{"compound": "Pt9TaHf2", "space_group": "P4/mmm", "system": "neutral Hf-site vacancy, supercell size: 24 atoms", "method": "r2SCAN", "density of states within about 0.4 eV of the Fermi level [states/eV per atom]": 0.380}
{"compound": "Sn5Ge8C", "space_group": "Cm", "system": "substitutional Si on the Sn site (site 5 of 5), 1-in-15 replacement", "method": "r2SCAN", "theoretical gap between filled and empty levels [eV]": 0.000}
{"compound": "MnTl2NaCl6", "space_group": "I4/m", "system": "neutral native Tl interstitial, 30-atom supercell, elemental reference states", "method": "PET-OMat-S (machine-learned potential)", "defect formation energy [eV]": -0.4}
{"compound": "hafnium digermanide", "space_group": "C2/c", "system": "substitutional Zr on the Hf site, 1-in-10 replacement", "method": "PBEsol", "density of states within about 0.4 eV of the Fermi level [states/eV per atom]": 0.285}
{"compound": "Cd3HgZn2S6", "space_group": "P3m1", "system": "N substituting for S (site 5 of 6), 1 in 18", "method": "r2SCAN", "remark": "doubtful: the moment doesn't fit the electron count, so bands are partly filled on this k-mesh", "theoretical widest gap near the Fermi level [eV]": 1.187, "theoretical gap between filled and empty levels [eV]": 0.000}
{"compound": "HfGa2CdO6", "space_group": "P-3m1", "system": "(10-10) surface plane, 8.9-Å-thick slab", "method": "HSE06", "electron affinity [eV]": 3.7}
{"compound": "Ga8P3As5", "space_group": "R3m", "system": "neutral P vacancy (site 2 of 3), 48-atom cell", "method": "r2SCAN", "mean outward shift of the defect site's first shell of neighbours [Å]": -0.162, "largest shift of a host atom [Å]": 0.656}
{"compound": "In8IrO8", "space_group": "I4/mmm", "system": "neutral C interstitial, supercell size: 34 atoms", "method": "PBEsol", "density of states within about 0.4 eV of the Fermi level [states/eV per atom]": 0.016, "net spin moment of the cell [μB]": 0.000, "largest spin moment on one atom [μB]": 0.000}
{"compound": "CoRuSr2Si2", "space_group": "P-4m2", "method": "r2SCAN", "lattice constant a [Å]": 4.076, "lattice constant c [Å]": 8.774, "density [g/cm³]": 4.458, "mean distance to the nearest neighbour [Å]": 2.625, "mean distance from Co to its 4 nearest neighbours [Å]": 2.313}
{"compound": "Sn2PbTe3", "space_group": "Immm", "method": "r2SCAN+rVV10+SOC", "remark": "doubtful: it includes the strain energy of another functional's geometry", "energy of formation [eV per atom]": -0.3}
{"compound": "Al2PdFe", "space_group": "P4/mmm", "system": "(110) surface plane, 4.1-Å-thick slab", "method": "AM05", "net moment [μB per atom]": 0.6}
{"compound": "Ga2NiRhLa", "space_group": "P4/nmm", "method": "r2SCAN+rVV10", "volume [Å³ per atom]": 18}
{"compound": "Y2CI2", "space_group": "P-3m1", "system": "2D sheet, thickness of 3 layers", "method": "rVV10", "ionization potential [eV]": 5.2}
{"compound": "Hf2FeIr", "space_group": "P4/mmm", "system": "neutral Fe-on-Ir antisite, 32-atom cell", "method": "MS-PBEl", "density of states within about 0.4 eV of the Fermi level [states/eV per atom]": 0.544, "spin polarisation near the Fermi level [%]": 37.73, "largest spin moment on one atom [μB]": 1.387}
{"compound": "Hg2Zn6S6TeSe", "space_group": "Pm", "method": "MACE-MPA-0+D3(BJ) (machine-learned potential)", "volume [Å³ per atom]": 22}
{"compound": "FeTi4", "space_group": "I4/m", "system": "(100) surface plane, 7.1-Å-thick slab", "method": "HSE06", "theoretical band gap [eV]": 0.0}
{"compound": "Ga2Rh3V", "space_group": "P4/mmm", "system": "(110) surface plane, 4.0-Å-thick slab", "method": "r2SCAN+SOC", "density of states within about 0.2 eV of the Fermi level [states/eV per atom]": 0.941}
{"compound": "NiIr2O6", "space_group": "P42/mnm", "system": "(001) surface plane, 18.5-Å-thick slab", "method": "HSE06", "remark": "doubtful: it includes the strain energy of another functional's geometry", "surface energy [J/m²]": 1.8}
{"compound": "Al2IrV", "space_group": "Fm-3m", "system": "(110) surface plane, 8.5-Å-thick slab", "method": "MACE-MPA-0 (machine-learned potential)", "surface energy [J/m²]": 1.6}
{"compound": "Pb3La5S", "space_group": "P63/mcm", "method": "r2SCAN", "lattice constant a [Å]": 9.667, "lattice constant c [Å]": 7.153}
{"compound": "Sc2MnCo2Al", "space_group": "C2/m", "method": "mBEEF", "remark": "doubtful: it includes the strain energy of another functional's geometry", "energy of formation [eV per atom]": -0.4}
{"compound": "CdCaBaAs2", "space_group": "Cmc21", "system": "(100) surface plane, 8.8-Å-thick slab", "method": "MACE-MPA-0 (machine-learned potential)", "surface energy [J/m²]": 0.8}
{"compound": "Rh2CuNiAl2", "space_group": "Fmm2", "method": "SevenNet-l3i5 (machine-learned potential)", "remark": "doubtful", "energy of mixing from RhCuAl and RhNiAl in the Fmmm structure [meV/atom]": 10.86}
{"compound": "ordered Ba0.25Sr0.5Ca0.25Te", "space_group": "P2/m", "system": "substitutional Bi on the Te site (next to 2 Ba, 1 Ca and 3 Sr), 1-in-16 replacement", "method": "r2SCAN+rVV10", "substitution energy [eV]": 2.9}